formula  space group  system  functional  result
CrSiTe₃  -  isolated sheet  DFT (PBE)  unit cell dimension a 6.834 Å; mean nearest-neighbor separation 2.544 Å; thickness between the outermost atoms 3.462 Å; mean nearest-neighbour (NN) distance of tellurium for a coordination number of 3 2.708 Å
Cl₈Li₆Mn  Fm3̄m, #225  -  DFT (PBE)  K0 27 GPa
Li₂Na₂SeTe  R3m, #160  neutral vacancy on the Te sublattice, supercell size: 24 atoms  DFT (PBEsol)  theoretical widest DOS gap near the Fermi level EF 0.767 eV; theoretical E_LUMO − E_HOMO 0.534 eV
CdMgS₄Zn₂  P3m1, #156  -  HSE06@PBE  theoretical widest DOS gap near the Fermi level EF 2.738 eV; theoretical E_LUMO − E_HOMO 2.738 eV